Calculated properties

formula  case  functional  remark  harmonic freq. (intensity-weighted avg.) [cm^-1]
(101) surface of α-cristobalite SiO2 with 4.9 Q³ silanols/nm²  band of the Mo-N stretch of N bonded to two C and Mo (3 modes per cell) at the reacting site before the step O-Mo(NMe2)3* → O-MoH(NMe2)2* + MeN=CH2 (earlier: Mo(NMe2)4 binds at O-H and loses NMe2 as HNMe2), cell covering 1.6 square nanometres  DFT-PBEsol  such values missed their lab check in r2SCAN+rVV10; less sure, as it couples to atoms that were held  530